DFT results

r2SCAN molecular dynamics run on TiN(100), initially bare, with N swapped for 3 F at 2.8 nm⁻², recoil ejection of F from the surface, kick along the outward normal to the F atom, which has 4 F-Ti bonds to the surface and lies 2.13 Å below the highest atom, 0.71 nm² cell at 0 K, one trajectory after a recoil of 7.93 eV (remark: the fragment may still share charge with the slab where its flight was stopped) finished: normal translational energy En of F at time 54.36 fs = 1.99 eV, normal translational energy En of F at time 65.52 fs = 1.83 eV
r2SCAN molecular dynamics run on fluorinated α-Al2O3(0001) slab, 5.1 F nm⁻² terminal and 5.1 F nm⁻² bridging, recoil ejection of F from the surface, kick along the outward normal to the F atom, which has 3 F-Al bonds to the surface and lies 2.33 Å below the highest atom, 1.37 nm² cell at 0 K, one trajectory after a recoil of 14.99 eV finished: normal translational energy En of F at time 45.65 fs = 1.95 eV, normal translational energy En of F at time 58.72 fs = 1.52 eV, normal translational energy En of F at time 71.16 fs = 1.33 eV